Simulation summary

| Compound | Symmetry | System | Theory | Remark | Electron affinity (EA) [eV] |
|---|---|---|---|---|---|
| KCd2Zn2As3 | R-3m | (11-20) surface, 10.5 Å film | hybrid DFT (HSE06) | - | 3.5 |
| tetragonal ordered Hg0.75Zn0.25Te | I-42m | (100) facet, slab thickness = 12.8 Å | DFT-PBEsol | - | 4.2 |
| orthorhombic CdHg4STe4 | Imm2 | (100) facet, slab thickness = 6.8 Å | GAM | - | 4.1 |
| hexagonal AuC2Li | P-6m2 | (11-20) facet, slab thickness = 13.1 Å | DFT (r2SCAN) | - | 4.7 |
| In3GaTe4 | - | sheet | DFT (r2SCAN) | doubtful | 4.0 |
| rhombohedral GeSeSnTe | R3m | (11-20) facet, slab thickness = 8.4 Å | HSEsol | - | 4.0 |
| rhombohedral AlAs3Ga3Sb | R3m | (11-20) facet, slab thickness = 8.2 Å | DFT-PBEsol | - | 4.1 |
| CaHI | - | sheet | DFT-PBEsol | - | 2.7 |
| YScO3 | R-3 | (10-11) surface, 18.2 Å film | hybrid DFT (HSE06) | - | 1.2 |
| monoclinic Ba4I5P | C2/m | (010) facet, slab thickness = 9.7 Å | hybrid DFT (HSE06) | - | 1.9 |
| In3Ga3SSe5 | Cm | sheet, 2 layers | r2SCAN+D3(BJ) | doubtful | 4.2 |
| triclinic BaCrF8Sr2 | P-1 | (110) facet, slab thickness = 3.5 Å | PBEsol+SOC | - | 2.7 |